1. MgYAgCu (F-43m): HSE06 hybrid DFT average DOS within approximately ±0.4 eV of the Fermi level 0.583 states/eV per atom
2. monoclinic Ge2STe (010) surface (P21/m), 4.0 Å thick film: HSE06 hybrid DFT calculated VBM–CBM gap 1.0 eV
3. Li2PdBr6 (P-31m), sheet, 3 layers: rVV10 electron affinity 6.0 eV
4. orthorhombic AlCs2H3F2 (Amm2): DFT-LDA (remark: doubtful: it includes the strain energy of another functional's geometry) enthalpy of mixing ΔH_mix from the P4/mmm end members Cs2AlF5 and Cs2AlH5 23.31 meV/atom
5. hexagonal Ti3Zr3Ge2P (P-62m): PET-OMAD-S (machine-learned potential) atomic volume 17 A^3/atom
6. monoclinic V5Al intermetallic (C2/m), titanium incorporated on the vanadium sublattice (site 2 of 3), on 1 of 20 sublattice sites: PET-OMAD-S (machine-learned potential) substitutional energy 0.1 eV
7. trigonal magnesium silver chloride (MgAgCl3) (P-31m), copper incorporated on the magnesium sublattice, on 1 of 6 sublattice sites: HSE06 hybrid DFT calculated occupied-unoccupied gap 2.322 eV, net spin magnetisation per cell 1 Bohr magnetons, largest single-site spin moment (m_max) 0.665 Bohr magnetons
8. monoclinic AgCuAl intermetallic (P21/m), (010)-oriented surface, 6.6 Å thick film: r2SCAN meta-GGA (remark: doubtful) average DOS within approximately ±0.2 eV of the Fermi level 0.367 states/eV per atom